Task: estimate the DFT-r2SCAN result for La2TiNiS6 [Fm-3m].
Answer: average DOS within approximately ±0.2 eV of the Fermi level 0.295 states/eV per atom